compound	space group	system	method	remark	result	experimental value
MoPt	P4/mmm	(101) surface, 9.0 Å film	DFT-PBEsol	-	surface energy 2.42 J/m²	-
Y2Pd6Sb3	P-62m	(10-10) surface, 13.1 Å film	DFT-PBEsol	-	density of states within about 0.2 eV of the Fermi level 0.480 states/eV per atom	-
BaAu4Bi	F-43m	Ag substituting for Au, 1 in 16	DFT (r2SCAN)	-	lattice constant a 8.218 Å; mean distance from the doped site to its 6 nearest neighbours 2.878 Å; change in volume per atom 0.173 %	-
La2Rh3Ge	P63/mmc	(10-10) surface, 4.9 Å film	MACE-MPA-0 (machine-learned potential)	-	surface energy 1.10 J/m²	-
orthorhombic ZrCaO₃	Pnma	Ru substituting for Zr, 1 of 8 replaced	DFT (r2SCAN)	-	net spin moment of the cell 2 μB; largest spin moment on one atom 1.275 μB	-
B2 FeCo	-	As substituting for Co, 1 of 16 replaced	DFT (r2SCAN)	-	substitution energy 1.56 eV	-
BaSrAu4	P6/mmm	-	PET-OMat-S (machine-learned potential)	-	bulk modulus 46 GPa	-
ZrSeTe	P2₁/m	2D sheet, 1L nanosheet	optB88-vdW	-	density of states within about 0.2 eV of the Fermi level 0.168 states/eV per atom	-
InRh₂Ba	-	(101̄0)-cut slab, ≈12-Å-thick layer, indices in the ordered crystal's lattice basis	HSE12	-	density of states within about 0.2 eV of the Fermi level 0.173 states/eV per atom	-
PdPt₅Se₁₂	C2/m	-	DFT (LDA)	-	density of states within about 0.4 eV of the Fermi level 0.256 states/eV per atom	-
Y3Cu4Zn2	C2/m	-	SevenNet-l3i5 (machine-learned potential)	without LO-TO splitting	highest zone-center phonon frequency 198 cm⁻¹	-
CoSbS₃	C2/m	-	rev-vdW-DF2	-	volume 19.8 Å³ per atom	-
SrMg4La5	P4/mmm	Zr substituting for La (8-fold site), 1 in 20	SevenNet-l3i5 (machine-learned potential)	doubtful: it relaxed to a cell whose proportions differ from the given one's by over 8%	substitution energy 0.65 eV	-
β-Cr₂N	P3̄1m	-	MACE-MPA-0 (machine-learned potential)	-	formation energy -0.42 eV per atom	formation enthalpy = -30.5 kcal/mol (298 K)
SnAu₃La₃Mg₂(010) slab	Amm2	6.5-Å-thick slab	hybrid DFT (HSE06)	-	density of states within about 0.2 eV of the Fermi level 0.836 states/eV per atom	-
CaI₂	R3̄m	2D sheet, 2L	DFT-PBEsol	-	electron affinity 2.99 eV	-
In₄AgCu₃Te₈	Cm	-	hybrid DFT (HSE06)	doubtful	calculated band gap 0.22 eV	-
ZnHgSe₂(100) slab	Pna2₁	3.6-Å-thick slab	MACE-MPA-0 (machine-learned potential)	-	surface energy 0.14 J/m²	-
Ni₂Pd₂TiZr₂As₄	P1	neutral Ni-on-Zr antisite (11-fold site), 33-atom supercell, elemental reference states	hybrid DFT (HSE06)	doubtful: it includes the strain energy of another functional's geometry	formation energy 3.75 eV	-
B2 PtSc(110) slab	Pm3̄m	13.8-Å-thick slab	hybrid DFT (HSE06)	-	work function 3.63 eV	-
CaBa₅(010) slab	Amm2	6.4-Å-thick slab	PET-OMAD-S (machine-learned potential)	doubtful: the cells may differ in a second way, such as a distortion that only some of them made, so their differences needn't come from the stated change	surface energy 0.29 J/m²	-
SnAuSb	F4̄3m	neutral interstitial Au, periodic cell with 24 atoms	DFT (r2SCAN)	-	density of states within about 0.4 eV of the Fermi level 0.355 states/eV per atom	-
KCuH2	C2/m	(110) surface, 8.3 Å film	HISS	-	calculated smallest direct gap 3.236 eV	-
AlCu	P21/m	(010) surface, 6.0 Å film	hybrid DFT (HSE06)	-	density of states within about 0.2 eV of the Fermi level 0.270 states/eV per atom	-